{"compound": "TlSbF₆(100) surface", "space_group": "C2/m", "system": "15.3 Å thick layer", "method": "HSE06 hybrid DFT", "remark": "doubtful: it includes the strain energy of another functional's geometry", "surface energy [J/m2]": 0.0}
{"compound": "ScRuIn", "space_group": "P-62m", "system": "(10-10) surface, 4.4 Å film", "method": "MS1", "density of states within about 0.2 eV of the Fermi level [states/eV per atom]": 0.646}
{"compound": "LaSeO₃F(001) surface", "space_group": "P2₁/m", "system": "13.4 Å thick layer", "method": "r2SCAN+D3(BJ)-ATM", "ionization energy [eV]": 5.6}
{"compound": "Cs₃BP₂(110) surface", "space_group": "C2/c", "system": "19.8 Å thick layer", "method": "DFT-LDA", "electron affinity [eV]": 0.8}
{"compound": "γ-K₂CO₃", "system": "neutral O monovacancy (site 3 of 3), relative to the pure elements, supercell of 24 atoms", "method": "r2SCAN meta-GGA", "defect formation energy [eV]": 4.9}
{"compound": "strontium silver oxide (SrAgO₂)", "space_group": "P4/mmm", "method": "HSEsol", "density of states within about 0.4 eV of the Fermi level [states/eV per atom]": 0.126}
{"compound": "Sr₂Ti₂As₂OF₂(100) surface", "space_group": "I4/mmm", "system": "8.0 Å thick layer", "method": "DFT (PBEsol)", "calculated band gap [eV]": 0.2}
{"compound": "ordered Sc₂Al₀.₅In₀.₅Si₂", "space_group": "P4/m", "method": "AM05", "density of states within about 0.4 eV of the Fermi level [states/eV per atom]": 0.406}
{"compound": "magnesium nickel boride (Mg₂Ni₃B)", "space_group": "R-3m", "system": "substitutional Au impurity at the Ni site, site fraction 1/12", "method": "rev-vdW-DF2", "density of states within about 0.4 eV of the Fermi level [states/eV per atom]": 0.446}
{"compound": "Ca2Pd3AgSb4", "space_group": "P-4m2", "system": "neutral Sb vacancy (site 1 of 3), 30-atom cell, from the pure elements", "method": "HSE06 hybrid DFT", "remark": "doubtful: it includes the strain energy of another functional's geometry", "defect formation energy [eV]": 1.0}
{"compound": "strontium calcium zinc nitride (SrCa₂ZnN)", "space_group": "Pmmm", "system": "substitutional O impurity at the N site, site fraction 1/6", "method": "HSE06 hybrid DFT", "substitution energy [eV]": -4.1}
{"compound": "K2PdS2", "space_group": "Cmc21", "system": "neutral Pd interstitial, 30-atom cell, from the pure elements", "method": "HSE06 hybrid DFT", "defect formation energy [eV]": 0.9}
{"compound": "W₆P₅N", "space_group": "P-62m", "method": "vdW-DF2", "remark": "doubtful: it includes the strain energy of another functional's geometry", "energy of mixing from WN and WP in the P-6m2 structure [meV/atom]": 93.72}
{"compound": "Ag2InSe2S", "space_group": "Cc", "method": "DFT (PBEsol)", "lowest optical phonon at the zone centre (negative if imaginary) [cm⁻¹]": 33.72}
{"compound": "yttrium platinum silicide (YPtSi)", "space_group": "Pnma", "system": "substitutional Zr impurity at the Y site, site fraction 1/8", "method": "DFT (PBEsol)", "substitution energy [eV]": 0.4}
{"compound": "Os4SiGe3", "space_group": "R3", "method": "HSEsol", "remark": "doubtful: it includes the strain energy of another functional's geometry", "energy of mixing from OsGe and OsSi in the P213 structure [meV/atom]": 9.173}
{"compound": "IrSbTe", "space_group": "P2₁3", "method": "DFT (PBEsol)", "volume [Å³/atom]": 22}
{"compound": "ordered GaP₀.₈As₀.₂(100) surface", "space_group": "I-4m2", "system": "7.8 Å thick layer", "method": "vdW-DF3-opt2", "remark": "doubtful: it includes the strain energy of another functional's geometry", "surface energy [J/m2]": 0.9}
{"compound": "ordered NbW₀.₅Mo₀.₅", "space_group": "F-43m", "system": "neutral Nb monovacancy (next to 4 Mo and 4 Nb), relative to the pure elements, supercell of 32 atoms", "method": "r2SCAN meta-GGA", "defect formation energy [eV]": 3.4}
{"compound": "Co-Pd compound CoPd₂", "space_group": "Immm", "system": "(001) face, 12.1 Å thick layer", "method": "r2SCAN meta-GGA", "net moment [μB/atom]": 0.9}
{"compound": "rhodium iridium telluride (RhIr₂Te₆)", "space_group": "C2/m", "method": "r2SCAN+SOC", "density of states within about 0.4 eV of the Fermi level [states/eV per atom]": 0.275}
{"compound": "Co-Cu-Al compound CoCu₂Al₈", "space_group": "C2/m", "system": "(001) face, 14.9 Å thick layer", "method": "HSEsol", "density of states within about 0.2 eV of the Fermi level [states/eV per atom]": 0.277}
{"compound": "Ti-Nb-Sn compound Ti₂NbSn", "space_group": "Cmcm", "method": "vdW-DF3-opt2", "remark": "doubtful: it includes the strain energy of another functional's geometry", "energy of formation [eV/atom]": -0.3}
{"compound": "ordered Ba₀.₁₂₅Ca₀.₃₇₅Sr₀.₅Cd", "space_group": "R3m", "method": "DFT (PBEsol)", "energy of formation [eV/atom]": -0.2}
{"compound": "TiNbMo2", "space_group": "Fm-3m", "method": "PET-MAD-S 1.6 (machine-learned potential)", "energy of formation [eV/atom]": -0.1}
{"compound": "Pb₇SSe₂Te₄", "space_group": "P1", "system": "neutral S-on-Pb antisite (site 1 of 7), 28-atom host supercell", "method": "DFT (PBEsol)", "calculated widest gap near the Fermi level [eV]": 0.290, "calculated gap between filled and empty levels [eV]": 0.290}
{"compound": "Nb-W compound NbW₂", "space_group": "Cmmm", "system": "(100) face, 8.0 Å thick layer", "method": "HSE06 hybrid DFT", "work function [eV]": 4.1}
{"compound": "PdNi3", "space_group": "C2/m", "system": "(010) surface, 5.2 Å film", "method": "DFT-LDA", "work function [eV]": 4.6}
{"compound": "gallium telluride (Ga₂Te₅)", "space_group": "I4/m", "system": "substitutional Ir impurity at the Ga site, site fraction 1/8", "method": "r2SCAN meta-GGA", "substitution energy [eV]": 2.1}
{"compound": "Cr₄GeC₂As", "space_group": "P-6m2", "method": "PET-OMat-S (machine-learned potential)", "elastic constant C44 [GPa]": 95.39, "Poisson's ratio (Hill average)": 0.308, "longitudinal speed of sound in a polycrystal [km/s]": 6.304, "transverse speed of sound in a polycrystal [km/s]": 3.317, "elastic Debye temperature [K]": 492.0}
{"compound": "BaHOBr(010) surface", "space_group": "Pnma", "system": "6.5 Å thick layer", "method": "HSE06 hybrid DFT", "electron affinity [eV]": 1.3}
{"compound": "Cs₃H₂F", "space_group": "I4/mmm", "method": "PET-MAD-S 1.6 (machine-learned potential)", "remark": "without LO-TO splitting", "top optical phonon [cm-1]": 600}